DFT results

Nb3C in Pmmn / r²SCAN / net magnetic moment μ 0.00 μ_B/atom
CaNiIn2 intermetallic in Cmcm / r²SCAN / average energy of a set of vacancies 1.23 eV
wurtzite silicon carbide, Mn in an interstitial position / the study of a defect in DD-RSH-CAM (with r2SCAN's lattice and size correction) / donor ionisation energy EC − ED calculated with DD-RSH-CAM 0.88 eV / distance of the deepest charge transition level from the closer band edge, calculated with DD-RSH-CAM 1.22 eV
ScRh2Sn2 intermetallic in P4/nmm / r²SCAN / ΔEf -0.53 eV per atom
cadmium zinc telluride Cd4ZnTe5 in R3m / DD-r2SCANH with spin-orbit coupling / calculated VBM–CBM gap 1.56 eV [experimental value: Cd0.8Zn0.2Te (alloy, F-43m): optical gap 1.57 eV (300 K, transmission cut-on energy, optical transmission)]
Ca2In intermetallic in Pnma, (210) facet / r²SCAN / surface energy 0.66 J/m^2
F5Li2NbO in Cm / r2SCAN+rVV10 (remark: or more) / m*e along the heaviest axis 50 m0
LaPd3Pt2 intermetallic in P6/mmm / r²SCAN / V/N 18.6 Å^3/atom
Zr2Co2Zn in Immm / BEEF-vdW / net magnetic moment μ 0.00 μ_B/atom
DyAsO4 in I41/amd / r²SCAN / ρ 6.39 g cm⁻³ / E_hull (compound itself excluded from the hull) -243 meV atom⁻¹
CdGa4Sb4S in R3m, interstitial Na / a hydrogen-like model (on r2SCAN+rVV10's band mass) (remark: a hydrogen-like estimate) / donor transition level below the conduction band minimum 0.01 eV / ionisation energy of the defect's deepest level with respect to the closer band edge 0.01 eV
zirconium tantalum carbide ZrTa2C2 in Immm, (010) facet / r²SCAN / surface energy 2.29 J/m^2
Ba2GeSe4 in P21/m / HSE / calculated minimum direct band gap 2.41 eV / calculated E_gap with SO coupling 2.34 eV
SeTe in P1 / r²SCAN / ρ 5.30 g cm⁻³ / E_hull (compound itself excluded from the hull) 1 meV atom⁻¹ / cohesive energy 2.41 eV per atom
CsTl4Bi2 intermetallic in Cmmm, (110) facet / r²SCAN (remark: on (110), next to Bi, Cs and Tl) / kinetic barrier to dissociative adsorption of H2 gas with the r2SCAN meta-GGA 1.36 eV / adsorption energy ΔE_ads of H2 dissociated into neighboring fragments, calculated with r2SCAN 1.22 eV / H2 dissociation TS energy (r2SCAN) 1.36 eV
copper mercury aluminum sulfide CuHg2AlS4 in I-4 / DD-r2SCANH with spin-orbit coupling / bandgap difference (lowest direct − fundamental, DD-r2SCANH) 0.00 eV
SrAg2SiS4 in I-42m / the study of doping limits (r2SCAN+rVV10, against HSE06's band edges) / p-type doping limit relative to the valence band maximum -0.99 eV / n-type doping limit below the conduction band minimum 1.385 eV
zirconium cobalt germanide Zr2CoGe2 in C2/m, (20-1) facet / RPBE / DFT-RPBE CO adsorption energy -1.44 eV
Pd2Be intermetallic in I4/mmm / r²SCAN / net magnetic moment μ 0.00 μ_B/atom
gallium zirconium nitride Ga2Zr5N3 in R-3m / r²SCAN / calculated VBM–CBM gap 0.00 eV
Mg4Al3Ru(HPO4)4(PO4)4·8H2O in P1, (01-1) facet / r²SCAN (remark: may be polar) / surface energy 0.78 J/m^2
barium strontium lead oxide BaSrPb2O6 in Pmc21 / r2SCAN+rVV10 / V/N 15.1 Å^3/atom
strontium cobalt oxide SrCoO2 in Cmcm / r²SCAN / net magnetic moment μ 0.00 μ_B/atom
AgHgBr3 in P21/m, (10-1) surface / r2SCAN+D4 / surface energy 0.14 J/m^2
vanadium indium phosphide VIn31P32 in P-43m / HSE / calculated VBM–CBM gap 1.64 eV
yttrium nickel boride Y3Ni19B10 in C2/m / r²SCAN / K0 218 GPa
Ir3Zn5 intermetallic in Cmmm / r²SCAN / ρ 13.73 g cm⁻³ / cohesive energy 3.82 eV per atom / N(EF) 0.35 per eV per atom
strontium zinc sulfide Sr2ZnS3 in Pnma, Sb substituting for S / the study of a defect (r2SCAN, against HSE06's band edges) / defect formation energy (DFE) with EF at the center of the band gap, under defect-favoring growth conditions 1.43 eV
silver cadmium tin sulfide Ag2CdSnS4 in Pm / r2SCAN+rVV10 / elongation of the crystal's equilibrium form 1.08 / Wulff shape flatness 1.21 / largest {hkl} Wulff area fraction 15 % / ⟨γ⟩_Wulff 0.464 J/m^2 / energy of formation of a 5 nm nanocrystal -0.282 eV per atom / Wulff shape sphericity Ψ 0.94
AgAl8 in I4/mmm, (301) surface / r²SCAN / adsorption energy E_ads of O at the r2SCAN level -2.209 eV
Ba2Sc2O5 in Ima2 / G0W0 from r2SCAN (with r2SCAN's spin-orbit coupling added) / calculated offset of the smallest direct gap above the band gap in G0W0 with SOC 0.00 eV
SbTe2 in P-3m1 / r2SCAN+D4 / exfoliation energy normalised by in-plane area 20.6 meV Å⁻² / exfoliation energy E_exf (dispersion term omitted) 6.49 meV Å⁻²